Simulation summary

[r2SCAN on HSE06 geometries] 4H-SiC (P63mc), Cl on C's site next to Sc on Si's site, 4H polytype, charge -1, spin 1/2, on the hexagonal site of C and the quasi-cubic site of Si, about C1 symmetry, nucleus: Si with 4 C at 1.88 to 1.89 Å and 1 Si at 2.63 Å, 2.63 Å from the atom with the most spin: atomic spin population (Voronoi partitioning) = 0.057 electrons
[PBEsol on HSE06 geometries] diamond cubic Si (Fd-3m), Au on Si's site next to Bi on Si's site, charge -1, spin 1/2, about C1 symmetry, nucleus: Si with 3 Si at 2.32 to 2.36 Å and 1 Au at 2.38 Å, with the most spin: atomic spin population (Voronoi partitioning) = 0.149 electrons
[HSE06] m-hafnium dioxide, complex formed by a sulfur atom occupying an oxygen lattice site and a fluorine interstitial defect, charge 0, spin 1/2, on the O site with 3 Hf at a mean 2.08 Å, about C1 symmetry, nucleus: Hf with 7 O at 2.10 to 2.25 Å and 1 S at 2.55 Å, 2.55 Å from the atom with the most spin (remark: this charge is never the stable one): atomic spin population (Voronoi partitioning) = -0.002 electrons, d contribution to the site's PAW-sphere spin magnetisation = -0.002 electrons
[PBEsol on HSE06 geometries] m-zirconium oxide, selenium atom occupying an oxygen lattice site, charge +3, spin 1/2, on the O site with 3 Zr at a mean 2.09 Å, about C1 symmetry, nucleus: Se with 2 O at 1.90 to 2.04 Å and 4 Zr at 2.58 to 3.03 Å, part of the defect and with the most spin (remark: this charge is never the stable one): atomic spin population (Voronoi partitioning) = 0.428 electrons
[r2SCAN on HSE06 geometries] HfSiO4 (I41/amd), F on O's site next to a vacancy of O, charge -2, spin 1/2, about Cs symmetry, nucleus: O with 1 Si at 1.62 Å and 2 Hf at 2.11 to 2.25 Å, 3.91 Å from the atom with the most spin, mean of 2 alike: atomic spin population (Voronoi partitioning) = 0.023 electrons
[r2SCAN on HSE06 geometries] zinc-blende GaP (F-43m), Zn on Ga's site next to a vacancy of P, charge +1, spin 1/2, about C3v symmetry, nucleus: P with 4 Ga at 2.32 to 2.39 Å, 2.32 Å from the atom with the most spin, mean of 6 alike (remark: this charge is never the stable one): atomic spin population (Voronoi partitioning) = 0.013 electrons
[r2SCAN on HSE06 geometries] hafnium zirconate (HfZrO₄) (#7), complex formed by a lanthanum atom occupying a hafnium lattice site and a tungsten atom occupying a hafnium lattice site, polar orthorhombic phase, Hf and Zr in alternate (001) planes, charge -2, spin 3/2, about C1 symmetry, nucleus: La with 8 O at 2.23 to 3.00 Å, part of the defect, 3.44 Å from the atom with the most spin: atomic spin population (Voronoi partitioning) = 0.008 electrons
[PBEsol on HSE06 geometries] aluminium nitride (AlN), complex formed by a hafnium atom occupying an aluminum lattice site and a titanium atom occupying an aluminum lattice site, charge -1, spin 3/2, about C1 symmetry, nucleus: Ti with 4 N at 2.07 to 2.18 Å, part of the defect and with the most spin (remark: the ground state is unsure): atomic spin population (Voronoi partitioning) = 1.507 electrons